LAK on r2SCAN geometries run on a-InGaZnO4 cooled at a rate of 3 × 10¹² K/s, O atom (bonded to 2 In, 1 Ga and 1 Zn; 3.77 Å from the defect) at an O vacancy holding two H (charge 0; as two H on metals; the missing O was bonded to 1 In, 1 Ga and 2 Zn; nearest metals Ga at 1.9 Å, Zn at 2.2 Å, In at 2.4 Å, Zn at 2.5 Å and Ga at 3.5 Å) (remark: such values missed their lab check; a learned potential made the glass) finished: quadrupole coupling C_Q of ¹⁷O = -2.48 MHz